First-principles data

Within DFT-PBEsol, a neutral Sb vacancy in chalcopyrite ZnGeSb2 [I-42d] (32-atom cell, from the pure elements) is found to have a formation energy of 1.60 eV.